First-principles data

HSE predicts that (Mg, Hf)-codoped w-Al0.67Sc0.33N with Mg on 8.33% and Hf on 8.33% of cation sites (unstressed, disorder represented by a single Al24Sc16Hf4Mg4N48 quasirandom cell) (remark: the same calculation in r2SCAN+rVV10 missed its lab check) has an electromechanical coupling kt² of 37.5 %.